formula & system & functional & remark & intrinsic switching field from the maximum slope of the energy path, forward [MV/cm] & backward-switching intrinsic E$_c$, from the steepest gradient of the energy–polarization path [MV/cm] \\
\hline
La/Nb co-substituted Pca2₁ ZrO$_2$ (La on 6.25% of cation sites, Nb on 6.25% of cation sites) & (001) layer under equibiaxial strain of 0%, one Zr$_{28}$La$_2$Nb$_2$O$_{64}$ special quasi-random cell, domain-wall-free switching through Pbcm with oxygen displaced across the cation layers & r2SCAN+rVV10 & this method missed its lab check; real films switch at far lower fields & 13.2 & 12.9 \\